(11-20) Al<sub>2</sub>CS surface (space group R-3m, No. 166), 9.6 Å thick by DFT-PBE -> average nearest-neighbor distance 2.122 angstrom, slab thickness d between the centres of the outermost atoms 8.428 angstrom, minimum atomic pair distance r<sub>min</sub> 1.969 angstrom